First-principles data

[r2SCAN meta-GGA] PdIrO2 [R-3m]: phonon-limited in-plane resistivity ρab at 300 K = 15.39 μΩ-cm, phonon resistivity ρph parallel to c at T = 300 K = 633.6 μΩ-cm, λe-ph = 0.167, mean free path le of conduction electrons at 300 K = 12.16 nm
[r2SCAN meta-GGA] W3TiN4 [P-6m2]: phonon-limited in-plane resistivity ρab at 300 K = 29.44 μΩ-cm, phonon resistivity ρph parallel to c at T = 300 K = 275.8 μΩ-cm, λe-ph = 0.909, mean free path le of conduction electrons at 300 K = 2.629 nm
[r2SCAN meta-GGA] CoRuZrSi2 [I-4m2]: phonon-limited in-plane resistivity ρab at 300 K = 24.29 μΩ-cm, phonon resistivity ρph parallel to c at T = 300 K = 11.32 μΩ-cm, λe-ph = 0.280, mean free path le of conduction electrons at 300 K = 8.279 nm
[DFT (PBEsol)] Ta3TiN4 [P-6m2], at the lattice parameters of TiMo3N4: phonon-limited in-plane resistivity ρab at 300 K = 19.68 μΩ-cm, phonon resistivity ρph parallel to c at T = 300 K = 208.2 μΩ-cm, λe-ph = 0.400, mean free path le of conduction electrons at 300 K = 6.790 nm